Computed values

| formula | symmetry | functional | Voigt–Reuss–Hill shear modulus [GPa] | Young's modulus (Voigt–Reuss–Hill average) [GPa] | stiffness matrix element C11 [GPa] | stiffness matrix element C12 [GPa] | stiffness matrix element C44 [GPa] | Poisson's ratio (Voigt–Reuss–Hill average) | experiment |
|---|---|---|---|---|---|---|---|---|---|
| pyrite-type SnO2 | Pa-3 | PET-OMat-S (machine-learned potential) | 97.66 | 249.7 | 311.1 | 126.3 | 101.3 | 0.279 | SnO2 (P42/mnm): shear modulus 101.7 GPa, Young's modulus 263 GPa (298 K), Poisson's ratio 0.29 (298 K) |